First-principles data

| Compound | Space group | Case | Method | Result |
|---|---|---|---|---|
| VZrB2 | No. 123 | - | PW91 | calculated band gap 0.00 eV |
| LiC | No. 71 | -0.8% (001) biaxial strain | PBEsol on HSE06 bands+SOC | electron mobility at 300 K (mean over directions) 93.72 cm²/(V s); electron mobility at 300 K (in the strained plane, on average) 85.84 cm²/(V s); electron mobility at 300 K (normal to the strained plane) 109.5 cm²/(V s) |